RPBE-D3//r2SCAN+rVV10 predicts that amorphous Si3N4 with 4.3 NH2 and 4.3 NH per nm², with adsorbed CF4 (molecular adsorption, coverage 0.86 nm⁻²) (remark: not checked against measurements; one small patch, and a learned potential made the glass; the surface is metastable, as it has a lower form) has a ΔE_ads (negative means binding) of -0.18 eV.

RPBE-D3//r2SCAN+rVV10 gives BCl3 on hydroxylated rutile SnO2(110) (4.7 terminal OH, 4.7 bridging OH per nm²) (molecular adsorption, coverage 0.78 nm⁻²) (remark: not checked against measurements; depends on the slab's thickness) a ΔE_ads (negative means binding) of -0.93 eV.

r2SCAN+rVV10 predicts that atomic F adsorbed on bare zinc-blende ZnS(110) (θ = 0.82 nm⁻²) (remark: this method missed its lab check; a bond of the surface opens) has a ΔE_ads (negative means binding) of -2.75 eV and a ΔE_ads relative to ½ F2(g) of -1.89 eV.

r2SCAN+rVV10//rev-vdW-DF2 predicts that Si2H6 adsorbed on Si-terminated CoSi2(111) precovered with 1.8 PF3 per nm² (1.12 nm² cell) (remark: the same calculation in rev-vdW-DF2 missed its lab check on clean surfaces) has a binding energy to the surface (negative if bound) of -0.40 eV and a change in E_ads with respect to the pristine surface (positive = less strongly bound) of -0.07 eV.

rev-vdW-DF2 predicts that MoCl5 adsorbed on the (110) facet of Mo3Si with Si as the terminating layer (remark: this method missed its lab check) has a binding energy to the surface (negative if bound) of -3.71 eV and a formation energy E_f with respect to solid molybdenum and gaseous HCl and H2 of -4.38 eV.

rev-vdW-DF2//r2SCAN+rVV10 predicts that SiMeCl3 adsorbed on Si(100)-(2×1), with one OH and one H on each dimer, and every OH on the same side of the row (molecular adsorption, coverage 0.85 nm⁻²) (remark: not checked against measurements; the clean slab may have lower forms) has a ΔE_ads (negative means binding) of -0.41 eV.

RPA+rSE@PBEsol//r2SCAN+rVV10 gives NH3 adsorbed on a free monolayer of WSe2 (coverage 0.66 per nm², intact) (remark: not checked against measurements) a ΔE_ads (negative means binding) of -0.16 eV.

RPBE//rev-vdW-DF2 gives CH3C(CH2)OH adsorbed on the Ni/Si-terminated NiSi(111) surface (remark: the same calculation in rev-vdW-DF2 missed its lab check) a binding energy to the surface (negative if bound) of -0.68 eV and a ΔEf (vs. CH4(g), H2O(g), H2(g)) of 3.04 eV.

optB88-vdW//rev-vdW-DF2 gives F atom adsorbed on Ru(0001) at a C precoverage of 3.9 nm⁻² (simulation cell of 1.02 nm² in the surface plane) (remark: the same calculation in rev-vdW-DF2 missed its lab check on clean surfaces; the search may have missed a lower arrangement of the layer) a binding energy to the surface (negative if bound) of -3.97 eV and a change in E_ads with respect to the pristine surface (positive = less strongly bound) of 0.28 eV.

HSE06-D3//r2SCAN+rVV10 gives ClF3 adsorbed on fluorinated rutile TiO2(110), with 5.2 terminal F and 5.2 bridging F per nm² (coverage 0.87 per nm², intact) (remark: not checked against measurements; depends on the slab's thickness; the surface is metastable, as it has a lower form) a ΔE_ads (negative means binding) of -0.28 eV.

r2SCAN+rVV10 gives Nb(NMe2)5 adsorbed on α-cristobalite SiO2(101) with 4.9 single silanols per nm² (molecular adsorption, coverage 0.61 nm⁻²) (remark: this method missed its lab check) a ΔE_ads (negative means binding) of -0.94 eV.

vdW-DF2 predicts that CF2 adsorbed on bare Cu(111) (coverage 1.14 per nm², intact) (remark: the same calculation in r2SCAN+rVV10 missed its lab check) has a ΔE_ads (negative means binding) of -1.00 eV.